Computed values

Calculations on MgZn<sub>3</sub>Se<sub>4</sub> (P-4m2, no. 115) with DFT-PBEsol yield a formation enthalpy of -0.79 eV per atom.
With DFT-PBEsol, we obtain for Ti<sub>2</sub>Al<sub>7</sub> (Fmmm, no. 69) a bulk elastic modulus of 104 GPa.